Calculated properties

Q: What does r²SCAN give for a (100)-oriented tetragonal Au$_{2}$IrZn$_{5}$ surface (I4/mmm, tetragonal) (10.0 Å slab)?
A: The mean NN distance is 2.589 Å and the shortest interatomic contact is 2.510 Å.

Task: estimate the r²SCAN result for a (110)-oriented orthorhombic Ag$_{2}$Au$_{6}$Ge surface (Cmmm, orthorhombic) (13.8 Å slab).
Answer: mean NN distance 2.754 Å, film thickness (nucleus to nucleus) 11.87 Å and shortest interatomic contact 2.658 Å

Q: What does PBEsol give for a (110)-oriented slab of CoGaMnNb (ca. 10 Å thick, outermost cobalt exchanged for nickel)?
A: The mean NN distance is 2.495 Å, the z$_{max}$ − z$_{min}$ of the atomic positions is 8.519 Å and the distance from a substituted site to the nearest host atom in the film is 2.461 Å.

Q: What does HSE06 give for the (010) surface of Pb2HgS2I2 (C2/m) (4.4 Å film)?
A: The mean NN distance is 2.641 Å, the film thickness (nucleus to nucleus) is 2.941 Å and the shortest interatomic contact is 2.373 Å.

Task: estimate the PBEsol result for a (100)-oriented tetragonal Co$_{5}$IrNi surface (I4mm, tetragonal) (6.3 Å slab).
Answer: mean NN distance 2.375 Å, film thickness (nucleus to nucleus) 5.106 Å and shortest interatomic contact 2.314 Å

Q: What does r²SCAN give for a (110)-oriented cubic LiMgPtSb surface (F$\bar{4}$3m, cubic) (4.6 Å slab)?
A: The mean NN distance is 2.667 Å, the film thickness (nucleus to nucleus) is 2.724 Å and the shortest interatomic contact is 2.611 Å.

Task: estimate the r²SCAN result for a (10$\bar{1}$0)-oriented hexagonal CuInY surface (P$\bar{6}$2m, hexagonal) (12.9 Å slab).
Answer: mean NN distance 2.800 Å, film thickness (nucleus to nucleus) 11.39 Å and shortest interatomic contact 2.716 Å

Q: What does r²SCAN give for a (100)-oriented tetragonal CoCrRh$_{2}$ surface (I4/mmm, tetragonal) (7.4 Å slab)?
A: The mean NN distance is 2.577 Å, the film thickness (nucleus to nucleus) is 5.702 Å and the shortest interatomic contact is 2.555 Å.